Calculated properties

Q: What does r²SCAN give for a Zn atom (bonded to 5 O; to 4 O without the defect; 2.48 Å from the defect) at interstitial H (charge -1; as a hydroxyl; nearest metals Zn at 2.3 Å, Zn at 2.5 Å, Ga at 2.6 Å, Zn at 2.6 Å and Ga at 2.7 Å) in amorphous-phase InGaZnO4 (remark: such values missed their lab check; a learned potential made the glass; metals trap two of the electrons, and in HSE06 such forms are almost never as stable as charge +1)?
A: The ⁶⁷Zn NMR quadrupolar coupling parameter C_Q is 17.6 MHz and the EFG tensor asymmetry is 0.42.